Formula, Space group, Case, Method, Remark, Result
HNMe2 adsorbed on amorphous Al2O3 with 7.2 F per nm², -, "non-dissociative adsorption, θ = 0.90 nm⁻²", ωB97M-V//r2SCAN+rVV10, "not checked against measurements; one small patch, and a learned potential made the glass; the surface is metastable, as it has a lower form", Ead (negative values indicate attraction to the surface) -2.08 eV
reaction MoCp2(NH)* → MoCp(NH)* + (Cp)* on Mo/N-terminated β-Mo2N(001), -, -, harmonic transition-state theory on r2SCAN+rVV10//rev-vdW-DF2, "the same calculation in rev-vdW-DF2 missed its lab check on barriers; the barrier may be far too high, as the path may not begin at the reactant's lowest pose", "log10 of the reverse rate constant in s⁻¹ at 300 °C, per site at unit coverages -0.7"
gaseous AlH(NEtMe2), -, name: (ethyldimethylamine)hydridoaluminium, ωB97X-D3(BJ), -, Al–H interatomic distance (central atom to ligand) 1.673 angstrom; distance between Al and N 2.193 angstrom; H–Al–N angle 85 deg
"initially bare TiN(100), then modified (N replaced by 3 F: 1.4 per nm²)", -, "recoil ejection of F from the surface, kick along the outward normal to the F atom, which has 1 F-Ti bond to the surface and is outermost, 0.71 nm² cell at 0 K", r2SCAN molecular dynamics, not checked against measurements; the fragment may still share charge with the slab where its flight was stopped, threshold recoil energy 6.23 eV; threshold recoil energy divided by the unrelaxed removal energy 1.02
Si (Fd-3m) doped with 1.85 at.% substitutional Bi (9.2×10²⁰ cm⁻³), -, "neutral dopants on a regular lattice, r2SCAN cell of the dopant-free crystal, SOC off", LAK on r2SCAN geometries, not checked against measurements, cell volume times rms matrix element of the dopant potential between conduction states separated by 1.09 Å⁻¹ and lying 0.14 eV from the band edge 53 eV Å³
Y + Pd system (two neutral atoms in free space), -, "spin-polarized (unrestricted), lowest state found", scalar-relativistic r2SCAN, -, ⟨S²⟩(R = 0.7 Å) 3.76; ⟨S²⟩(R = 0.8 Å) 0.77; ⟨S²⟩(R = 0.9 Å) 0.77; ⟨S²⟩(R = 1 Å) 0.77; ⟨S²⟩(R = 1.1 Å) 0.77; ⟨S²⟩(R = 1.2 Å) 0.76
magnesium oxide, -, "Fe at an interstitial site (Fe(i)), defect density 1e20 cm-3, +2 charge state, 4 unpaired spins, electron-phonon scattering not included", HSE06 (partly with r2SCAN force constants) + T-matrix and Boltzmann transport, the same calculation in r2SCAN missed its lab check on dopants that give free carriers; the defect's scattering is probably a little low; leaves out scattering by the defect's spin or reorientation, κL at 200 K 40.0 W/(m K); κL at 400 K 25.6 W/(m K); κL at 600 K 18.2 W/(m K)
monoclinic InAl7N8, Cm, "Br substitutional on N (Br(N)), ordered alloy, 2a site coordinated by 4 Al at an average distance of 1.94 Å, Δμ_Br = -1.53 eV and Δμ_N = -0.2 eV relative to the elemental phases", r2SCAN with HSE06 band edges, a lower state may be missing; not converged with the cell's size; not checked against measurements, formation energy in the +2 charge state with the Fermi level at the valence band maximum -0.04 eV; defect formation energy E^f for a mid-gap Fermi level 4.49 eV
O adatom on freestanding monolayer 1T-HfS2, -, -, HSE06, "the same atoms are lower as another defect; such sites, shapes and spins missed their lab check", "minimum O–Hf distance for defect charge -2 1.76 angstrom; height of the O atom above the outermost atomic plane (q = -2) 1.43 angstrom; Bader partial charge on the O atom, cell charge -2 -1.05 e"
gas-phase reaction [In(SiH3)3]2 → 2 In(SiH3)3, -, -, a collision-limit estimate on CCSD(T)//PBE0-D3(BJ), not checked against measurements, log10 of the upper limit to the high-pressure-limit rate constant (s⁻¹) at 200 °C 11.3; log10 of the upper limit to the high-pressure-limit rate constant (s⁻¹) at 300 °C 12.6
InGaZnO4 (amorphous), -, "O atom (bonded to 2 Ga and 1 Zn; 1.68 Å from the defect) at interstitial H (charge -1; as a hydroxyl; nearest metals Zn at 2.6 Å, Ga at 2.7 Å, In at 2.7 Å, Zn at 2.8 Å and Ga at 2.8 Å)", r²SCAN, "such values missed their lab check; a learned potential made the glass; metals trap two of the electrons, and in HSE06 such forms are almost never as stable as charge +1", ¹⁷O quadrupole coupling C_Q (eQV_zz/h) 3.96 MHz; asymmetry parameter η of the electric field gradient tensor 0.69
"Si(110), with one H on each top Si atom", -, "reaction Si-H* + SiHCl3 → Si-SiHCl2* + HCl, 1.25 nm² cell, gas at 10 Pa", transition-state theory on optB88-vdW//r2SCAN+rVV10, r2SCAN+rVV10 missed its lab check on sticking probabilities; with estimated vibrations, "log10 of the net rate per site in s⁻¹ at 150 °C, ignoring competing reactions -25.2; log10 of the net rate per site in s⁻¹ at 250 °C, ignoring competing reactions -20.4; log10 of the net rate per site in s⁻¹ at 350 °C, ignoring competing reactions -17.1; log10 of the net rate per site in s⁻¹ at 450 °C, ignoring competing reactions -14.6"
Ga2O3 (amorphous), -, "O atom (neighbours Ga at 1.82 Å (which has 4 O), Ga at 1.89 Å (4 O), Ga at 2.11 Å (5 O); 2.31 Å from the defect) at an O vacancy (charge +2; the missing O was bonded to 4 Ga; nearest metals Ga at 2.1 Å, Ga at 2.2 Å, Ga at 2.3 Å, Ga at 2.4 Å and Ga at 3.3 Å)", r2SCAN ΔSCF, "not checked against measurements; a learned potential made the glass; without the cell's charged background, about 0.2 eV higher per unit of positive charge", O 1s XPS binding energy shift vs. the mean over O atoms in the defect-free film 0.49 eV
interstitial Rh atom in fluorinated silicate glass (SiOF) containing 7% F, -, "q = +1, midgap Fermi level, mean over the most stable site in each supercell", PBEsol on r2SCAN geometries, not checked against measurements; the glass is a bond-switching model, solution energy with bulk rhodium as the reference state 4.86 eV; solution energy (atomic Rh reference) -1.81 eV
Σ3 (77-5)/(-1 -1 11)[1-10] asymmetric tilt grain boundary in fcc Rh, -, -, PBEsol, the same calculation in r2SCAN missed its lab check, γGB 1.362 J m⁻²
B20 cobalt monosilicide, -, Y substitutional on Co (Y(Co)), RPBE, not checked against measurements, "P_min, lowest principal value of the elastic dipole tensor Pij (P > 0 for expansion) 26.7 eV; intermediate eigenvalue of the elastic dipole tensor (positive for lattice expansion) 26.7 eV; largest eigenvalue of the defect force-dipole tensor (positive when the defect expands the lattice) 30.0 eV"